DFT results

At the HSE06 with spin-orbit coupling where it matters, over all directions level, orthorhombic Mg2 S1 Se2 Zn1 in Cmc2<sub>1</sub>, orthorhombic shows a m<sub>e</sub>* of 0.21 m_0. At the r²SCAN+rVV10 with HSE06 band edges level, the monoclinic HfS<sub>3</sub> (001)/cubic Cu<sub>2</sub>O (110) interface, lattice match 2 shows a VBM of HfS<sub>3</sub> relative to Cu<sub>2</sub>O of -1.13 eV and a CBM of HfS<sub>3</sub> relative to Cu<sub>2</sub>O of -1.15 eV. At the r²SCAN+rVV10 level, Pm-3n V3Ge(100) on Pm-3n V3Sb(100) shows a work of separation of 5.47 J/m2, a minimum distance across the interface d<sub>min</sub> of 2.34 Å and a contact potential difference Φ(V<sub>3</sub>Ge) − Φ(V<sub>3</sub>Sb) of 0.771 eV. At the r²SCAN+rVV10 level, F-43m YNiSb(100) on Pm-3m BaSnO3(100) shows a work of separation of 1.93 J/m2, a minimum distance across the interface d<sub>min</sub> of 1.89 Å and an interfacial dipole of 0.453 eV.